Calculated properties

Compound	System	Functional	Remark	Internuclear separation of the bonded O–O pair [Å]	Highest harmonic vibrational frequency of the defect atoms (host fixed) [1/cm]	Mean atoms-in-molecules (AIM) charge of that oxygen [e]
+2 charge state of the peroxide created when holes self-trap in amorphous 3:1:1 In-Ga-Zn oxide	charge +2, as a peroxide ion, with O bonded to In at 2.21 Å, In at 2.30 Å, In at 2.35 Å, and O bonded to Zn at 1.96 Å, In at 2.15 Å	r²SCAN	a learned potential made the glass; the holes would rather be in the valence band	1.487	850	-0.70
interstitial molecular O2 in amorphous indium gallium oxide (In:Ga = 2:1)	charge -1, as a superoxide ion, with O bonded to Ga at 2.14 Å, In at 2.48 Å, and O bonded to In at 2.31 Å, In at 2.38 Å	r²SCAN	a learned potential made the glass	1.315	1194	-0.40
interstitial O in amorphous In-Ga oxide (In:Ga = 1:5)	charge 0, as a peroxide ion, with O bonded to Ga at 1.93 Å, Ga at 2.01 Å, and O bonded to Ga at 1.94 Å, Ga at 2.18 Å	r²SCAN	a learned potential made the glass	1.461	930	-0.71
O interstitial in low-density amorphous InGaZnO4 (4.75 g/cm³)	charge 0, as a peroxide ion, with O bonded to Ga at 1.90 Å, Ga at 1.95 Å, and O bonded to Zn at 2.07 Å, In at 2.33 Å	r²SCAN	a learned potential made the glass	1.503	845	-0.72
an interstitial O2 molecule in amorphous Ga-Zn oxide (Ga:Zn = 1:5)	charge 0, as a triplet O2 molecule, with O bonded to Zn at 2.40 Å, and O bonded to no metal	r²SCAN	a learned potential made the glass	1.219	1467	-0.09
interstitial molecular O2 in amorphous indium zinc oxide (In:Zn = 1:2)	charge -2, as a peroxide ion, with O bonded to Zn at 1.99 Å, In at 2.28 Å, and O bonded to Zn at 2.04 Å, Zn at 2.18 Å, Zn at 2.20 Å	r²SCAN	a learned potential made the glass	1.472	900	-0.71
a-In-Zn-O (In:Zn = 5:1) containing an O_i defect	charge 0, as a peroxide ion, with O bonded to In at 2.19 Å, In at 2.20 Å, In at 2.64 Å, and O bonded to In at 2.13 Å, In at 2.29 Å	r²SCAN	a learned potential made the glass	1.469	877	-0.70
self-localized holes in the peroxide configuration (q = +2) in an amorphous In-Ga-O network with 1 In to every 2 Ga	charge +2, as a peroxide ion, with O bonded to Ga at 2.06 Å, In at 2.36 Å, In at 2.46 Å, and O bonded to In at 2.26 Å, In at 2.32 Å	r²SCAN	a learned potential made the glass	1.498	846	-0.72